DFT results

| formula | space group | system | functional | remark | result |
|---|---|---|---|---|---|
| MoWS3Se | Imm2 | neutral molybdenum vacancy defect (site 2 of 2), 24-site supercell | DD-RSH-CAM | doubtful: the moment doesn't fit the electron count, so bands are partly filled on this k-mesh | total spin magnetic moment of the cell 1.5 μ_B; largest atomic spin magnetic moment 0.200 μ_B |
| CuZrLa | Cmcm | (100) slab, 10.1 Å slab | DFT-r2SCAN | - | work function 3.26 eV |